Crystal & Case & Functional & Remark & Result \\
\hline
Si(100)-(2×1), with one H on each dimer atom & etch step (*Si)SiH3 → *SiH + SiH2(g) (SiH2 leaving; once the site has reacted with 2 H2), 1.18 nm² cell & r²SCAN+rVV10 & its k-points omit Γ, so the gap may be too wide; may include the relief of strain in an etched pit & highest occupied level of the slab (after the step, with any gaseous product gone, relative to vacuum) -5.28 eV; lowest unoccupied level of the slab (after the step, with any gaseous product gone, relative to vacuum) -3.44 eV \\
amorphous HfO$_2$ surface with an initial OH density of 6.7 nm⁻², after uptake of 0.8 HCl nm⁻² & 1.20 nm^2 surface supercell & r²SCAN+rVV10 & a rebuilt layer, which a real surface needn't reach; one patch of a glass that a learned potential made & highest occupied level of the slab (relative to vacuum) -6.02 eV; lowest unoccupied level of the slab (relative to vacuum) -1.81 eV \\
a-SiO$_2$ surface at a coverage of 4.1 Si-CH$_3$ nm⁻² & etch step (*O)3Si(CH3) + HF(g) + HF(g) → (*O)3SiF + CH4(g) + HF(g) (HF replacing CH3, with a second HF as the proton's relay), Si center with bond distances of 1.61, 1.64 and 1.66 Å to O and 1.84 Å to C before reaction, 1.84 Å bond cleaved, 1.45 nm² simulation cell & r²SCAN+rVV10 & may include the release of crowding strain; one patch of a glass that a learned potential made; one site of one small amorphous model & highest occupied level of the slab (after the step, with any gaseous product gone, relative to vacuum) -7.38 eV; lowest unoccupied level of the slab (after the step, with any gaseous product gone, relative to vacuum) -1.39 eV; change in the cell's outward dipole (after the step, with any gaseous product gone, from the surface before the step) -0.24 e Å \\
hydroxylated ZrO$_2$($\bar{1}$11) in the monoclinic phase, with 4.5 bridging OH/nm² & full inhibitor layer of (dimethylamino)trimethylsilane (bound by SiMe3(NMe2) + H* → SiC3H9* + C2H7N), inhibitor coverage 3.0 nm⁻² (molecules), 1.33 nm² cell & r²SCAN+rVV10 & - & highest occupied level of the slab (relative to vacuum) -6.20 eV; lowest unoccupied level of the slab (relative to vacuum) -1.92 eV \\
H-terminated Ge(110) (one H per surface Ge atom) & etch step (*Ge)(*GeH)GeF2 + F2(g) → (*Ge)GeF3 + *GeHF (F2 breaking the Ge-Ge chain bond; once the site has reacted with 1 HF), supercell cross-section 1.36 nm² & r²SCAN+rVV10 & its k-points omit Γ, so the gap may be too wide & highest occupied level of the slab (before the step, relative to vacuum) -5.24 eV; lowest unoccupied level of the slab (before the step, relative to vacuum) -3.19 eV \\
(2×1)-reconstructed Si$_{0.5}$Ge$_{0.5}$(100) surface with each dimer atom terminated by one chlorine atom & etch step (*Ge)2(*SiCl)GeCl + HCl(g) → (*Ge)2GeCl2 + *SiHCl (HCl breaking the Ge-Si dimer bond), initial d(Ge–Cl) = 2.16 Å, d(Ge–Ge) = 2.44 and 2.45 Å, d(Ge–Si) = 2.47 Å at the reacting Ge, 2.47 Å bond cleaved, 1.22 nm² supercell & r²SCAN+rVV10 & its k-points omit Γ, so the gap may be too wide; one random arrangement of the alloy & highest occupied level of the slab (before the step, relative to vacuum) -6.30 eV; lowest unoccupied level of the slab (before the step, relative to vacuum) -4.82 eV \\
hydrogen-terminated Si(001)-2×1 surface with an in-plane strain of −3.0% & neutral Pb atom on Si's site, slab area 2.22 nm² per cell & r²SCAN+rVV10 & its k-points omit Γ, so the gap may be too wide & highest occupied level of the slab (with Pb in the top atomic layer, relative to vacuum) -4.88 eV; lowest unoccupied level of the slab (with Pb in the top atomic layer, relative to vacuum) -3.75 eV; highest occupied level of the slab (with Pb in the second atomic layer, relative to vacuum) -4.87 eV; lowest unoccupied level of the slab (with Pb in the second atomic layer, relative to vacuum) -3.74 eV \\
initially pristine wurtzite-phase ZnO (10$\bar{1}$0) after 1 O → 2 F exchange at 4.5 O per nm² & 1.34 nm^2 surface supercell & r²SCAN+rVV10 & - & highest occupied level of the slab (relative to vacuum) -7.20 eV; lowest unoccupied level of the slab (relative to vacuum) -5.84 eV \\
fluorinated monoclinic HfO2(-111), with 18.3 F per nm² & in a rebuilt form of the surface, 1.31 nm² cell & HSE06-D3(BJ)//r²SCAN+rVV10 & the surface has many rebuilt forms, and lower ones may exist; the surface is metastable, as it has a lower form & highest occupied level of the slab (relative to vacuum) -10.77 eV; lowest unoccupied level of the slab (relative to vacuum) -4.47 eV \\
amorphous Al$_2$O$_3$ with 7.2×10¹⁴ OH/cm² & inhibitor layer of methanethiol (bound by MeSH + OH* → CH3S* + H2O), inhibitor coverage 0.9 nm⁻² (molecules), 1.11 nm² cell & r²SCAN+rVV10 & one patch of a glass that a learned potential made; the slab has a lower form & highest occupied level of the slab (relative to vacuum) -5.37 eV; lowest unoccupied level of the slab (relative to vacuum) -2.35 eV \\
bare β-Si3N4(0001) & etch step HCl(g) → Cl (on 1 Si) + H (on 1 N) (HCl splitting its H-Cl bond, starting over Si and N), 1.50 nm² cell & r²SCAN+rVV10 & the surface is metastable, as it has a lower form & highest occupied level of the slab (before the step, relative to vacuum) -6.21 eV; lowest unoccupied level of the slab (before the step, relative to vacuum) -3.33 eV; change in the cell's outward dipole (with the products adsorbed, from the surface before the step) 0.04 e Å \\